We ran r2SCAN+rVV10 on bis(cyclopentadienyl)ruthenium adsorbed on a full inhibitor layer of acetic acid (bound by AcOH + OH* → C2H3O2* + H2O; 3.4 per nm²) on a-SiO₂ with an OH site density of 4.1 sites/nm² (1.45 nm² cell) (remark: not checked against measurements; one patch of a glass that a learned potential made; the slab has a lower form) and found that its adsorption energy of the intact molecule, negative when bound is -0.68 eV.